## InSnF5 (Immm), biaxially strained by +1.5% in the (001) plane, cell otherwise fixed
r2SCAN+SOC results
ΔE vs. the undeformed cell: 2.796 meV/atom
⟨σ∥⟩ (tension positive): 1.386 GPa

## YInSc2Te2 (P4mm), -0.8% equibiaxial strain in (001)
PET-OMat-S (machine-learned potential) results
ΔE vs. the undeformed cell: 0.921 meV/atom
⟨σ∥⟩ (tension positive): -0.686 GPa

## Mg4SnSe2Te3 (R3m), -1% equibiaxial strain in (0001)
r2SCAN results
ΔE vs. the undeformed cell: 1.640 meV/atom
⟨σ∥⟩ (tension positive): -1.055 GPa

## Cd3SnSe4 (I-42m), uniaxial [100] strain of +2%, laterally clamped
PBEsol results
ΔE vs. the undeformed cell: 2.031 meV/atom
axial stress under uniaxial loading (tensile positive): 1.071 GPa

## K2SrSnTe4 (I-42m), uniaxial [100] strain of +0.75%
SevenNet-0+D3(BJ) (machine-learned potential) results
ΔE vs. the undeformed cell: 0.149 meV/atom
axial stress under uniaxial loading (tensile positive): 0.189 GPa

## delafossite AgAlO2 (R-3m), -1% biaxial strain in the (0001) plane
LDA results
ΔE vs. the undeformed cell: 3.047 meV/atom
⟨σ∥⟩ (tension positive): -4.144 GPa

## Ga3AlAs2Sb2 (R3m), uniaxial [1-100] strain of -2%
PBEsol results
ΔE vs. the undeformed cell: 2.424 meV/atom
axial stress under uniaxial loading (tensile positive): -1.615 GPa

## 2H-CrS2, [11-20], [0001] shear strain component = +5.4%
LDA results
ΔE vs. the undeformed cell: 0.704 meV/atom
σ_shear: 0.177 GPa